When C₂H₄/(2×1)-O/Mo(110) with half a monolayer of threefold-site O (intact molecule, surface coverage 0.89 nm^-2) is calculated with RPBE (remark: a bond of the surface opens), the shortest bond from adsorbate C to surface Mo is 2.23 Å.
When SiMe3(NHSiMe3) adsorbed on bare β-Mo2N(001) (intact molecule, surface coverage 0.69 nm^-2) is calculated with r²SCAN+rVV10 (remark: the surface is metastable, as it has a lower form; at best metastable, as a reacted form is lower in r2SCAN+rVV10), the shortest bond from adsorbate C to surface Mo is 2.67 Å, the shortest bond from adsorbate N to surface Mo is 2.49 Å, the shortest bond from adsorbate H to surface Mo is 2.12 Å, the largest change in Si-N bond length on adsorption is 0.064 Å, the largest change in C-H bond length on adsorption is 0.018 Å and the largest change in N-H bond length on adsorption is 0.016 Å.